Computed values

When Mo₄Ru₂NiAl₉ (P4mm) is calculated with vdW-DF-C09 (remark: doubtful: it includes the strain energy of another functional's geometry), the E_f is -0.2 eV/atom.